triclinic C30H35N3O4 [P1] was studied in r2SCAN+rVV10, where its 2p orbital population per N atom (occupied states) equals 3.5 and its barycentre of the filled part of the N 2p band referenced to the valence band edge Ev equals -4.88 eV. NaIn2CrF6 [Fm-3m] was studied in HSE06, where its largest sphere-integrated Cr moment magnitude equals 2.44 μB. monoclinic Hg3SbI3 [Pm] was studied in r2SCAN+rVV10 shifted to the HSE06 gap, where its refractive index n (λ → ∞) equals 2.90, its high-frequency dielectric constant equals 8.43, its index of refraction n for 589 nm light equals 3.05, its optical birefringence (λ → ∞) equals 0.382, its optical anisotropy Δn (589 nm) equals 0.531 and its photon energy hν at the 1 per micron onset of direct absorption equals 1.08 eV. orthorhombic Sc2CrB6 [Pbam] was studied in r2SCAN, where its L* value equals 73, its CIELAB red-green coordinate a* equals 1, its b* value equals -1 and its C* equals 2.